CaSc2Pt3 [P4/mmm]
functional: WC
density of states within about 0.4 eV of the Fermi level: 0.508 states/eV per atom

HfSeTe [C2/m], neutral H interstitial, 36-atom cell
functional: optB88-vdW
density of states within about 0.4 eV of the Fermi level: 0.215 states/eV per atom

orthorhombic Pd6Pt2V [Fmmm], Pt-site Cu, substituted fraction x = 1/6
functional: r2SCAN
density of states within about 0.4 eV of the Fermi level: 0.926 states/eV per atom

IrCo5Ni [I4mm], Au substituting for Ir, 1 in 5
functional: r2SCAN
density of states within about 0.4 eV of the Fermi level: 0.908 states/eV per atom
spin polarisation near the Fermi level: -56.87 %
net spin moment of the cell: 52.76 μB
largest spin moment on one atom: 2.011 μB